Calculated properties

PdIn (P6/mmm) by r2SCAN => volume per atom 20 Å³/atom